First-principles data

- AgBiTe2 in P4/mmm, no. 123: LDA D(E) averaged from about 0.4 eV below to about 0.4 eV above EF 0.460 states/eV per atom, ΔE (vs. R-3m phase) 114.5 meV/atom
- InGaAsSb in P4/mmm, no. 123, under an applied pressure of 1.5 GPa: HSE06 calculated bandgap 0.00 eV
- W8Re in I4/mmm: PBEsol lowest zone-centre optic mode frequency (negative when imaginary) 117.9 cm^-1
- Ti4CrN4 in I4/m, no. 87, biaxial ε∥ = +3.6%, (001) plane: mBEEF magnetic moment per atom 0.28 μB per atom
- VCu2 in Immm: HSE06 D(E) averaged from about 0.2 eV below to about 0.2 eV above EF 0.258 states/eV per atom, mean Fermi velocity ⟨vF⟩ 5.143 10⁵ m/s
- Ag3InGa2Se6 in C2/m, no. 12, under uniaxial strain of +4.5% in the [100] direction: r2SCAN mean atomic volume 21.6 Å³/atom
- IrCoAl2 in P4/mmm, no. 123: LDA magnetic moment per atom 0.00 μB per atom
- Ta4Ni in I4/m: PBEsol K0 209 GPa